Calculated properties

ScGe<sub>2</sub>SbTe<sub>5</sub> (P3m1), biaxially strained by -2% in the (0001) plane
functional: rev-vdW-DF2
E(ε) − E(0): 6.335 meV atom⁻¹
average in-plane stress (σ<sub>xx</sub> + σ<sub>yy</sub>)/2 (tensile > 0): -1.755 GPa